Calculations on MoMnAl (I4mm, tetragonal) with DFT-r2SCAN (remark: without LO-TO splitting) yield a maximum zone-center phonon frequency (no LO-TO splitting) of 377 cm^-1.